Simulation summary

rev-vdW-DF2 gives Mo(acac)3* → Mo(CH3C(O)CC(CH3)O)(acac)2* + H* on Mo(110) with 9.1 H nm⁻² preadsorbed (1.75 nm² cell, acac: acetylacetonate) a C-H distance in the transition state (breaking bond) of 1.53 Å, a magnitude of the transition state's imaginary frequency (rigid slab) of 1046 cm-1, a net Bader charge on the adsorbate in the transition state of -2.41 e and a zero-point correction to the forward barrier of -0.19 eV.
rev-vdW-DF2 gives the surface reaction CH3CH2CHC_ads → CH3CHCHC_ads + H_ads on CoSi2(110), Co/Si termination a C-H distance in the transition state (breaking bond) of 1.55 Å, a magnitude of the transition state's imaginary frequency (rigid slab) of 592 cm-1, a net Bader charge on the adsorbate in the transition state of -1.65 e and a zero-point correction to the forward barrier of -0.16 eV.
rev-vdW-DF2 predicts that CH3CH2I* → CH3CHI* + H* on Cp-precovered Ir(111) (1.9 Cp/nm²) (supercell area of 1.61 nm²) (remark: the layer has a lower arrangement that the search missed; further bonds break past the saddle) has a C-H distance in the transition state (breaking bond) of 1.27 Å, a magnitude of the transition state's imaginary frequency (rigid slab) of 329 cm-1, a net Bader charge on the adsorbate in the transition state of 0.13 e and a zero-point correction to the forward barrier of -0.10 eV.
rev-vdW-DF2 predicts that CH3CH2CH2CH2* → CH3CH2CHCH2* + H* on Rh(100) has a C-H distance in the transition state (breaking bond) of 1.37 Å, a magnitude of the transition state's imaginary frequency (rigid slab) of 329 cm-1, a net Bader charge on the adsorbate in the transition state of -0.04 e and a zero-point correction to the forward barrier of -0.10 eV.